Calculated properties

amorphous InGaZnO4 generated with a cooling rate of 3 K/ps, O atom (bonded to 3 Ga; 3.84 Å from the defect) at interstitial H (charge -1; as H on metal; nearest metals In at 1.7 Å, Zn at 2.5 Å, Ga at 2.7 Å, Ga at 2.7 Å and Ga at 3.6 Å) by DFT (r2SCAN) (remark: not checked against measurements; a learned potential made the glass; usually not the lowest form at this charge; includes a lasting rearrangement of the glass; without the cell's charged background, about 0.2 eV higher per unit of positive charge; with the core hole its sign may differ) => initial-state O 1s core-level binding energy shift relative to the O average in the defect-free film 0.10 eV, O 1s BE shift (initial state only, same atom, defective minus pristine) -0.02 eV
In-Ga-Zn oxide (amorphous, 5:1:3 metal atomic ratio), O atom (bonded to 3 In and 1 Zn; to 3 In without the defect; 3.63 Å from the defect) at an O vacancy holding one H (charge +1; as H on metal; the missing O was bonded to 2 In, 1 Ga and 1 Zn; nearest metals Ga at 2.0 Å, In at 2.3 Å, In at 2.5 Å, Zn at 2.5 Å and In at 3.4 Å) by DFT (r2SCAN) (remark: not checked against measurements; a learned potential made the glass; without the cell's charged background, about 0.2 eV higher per unit of positive charge; with the core hole its sign may differ) => initial-state O 1s core-level binding energy shift relative to the O average in the defect-free film -0.53 eV, O 1s BE shift (initial state only, same atom, defective minus pristine) 0.27 eV
amorphous In-Ga-Zn oxide (In:Ga:Zn = 1:1:4), O atom (bonded to 1 Ga and 2 Zn; 2.69 Å from the defect) at an O vacancy (charge 0; the missing O was bonded to 1 In and 3 Zn; nearest metals Zn at 1.5 Å, Zn at 1.7 Å, Zn at 1.8 Å, In at 2.3 Å and Zn at 3.3 Å) by DFT (r2SCAN) (remark: not checked against measurements; a learned potential made the glass; with the core hole its sign may differ) => initial-state O 1s core-level binding energy shift relative to the O average in the defect-free film -0.40 eV, O 1s BE shift (initial state only, same atom, defective minus pristine) 0.07 eV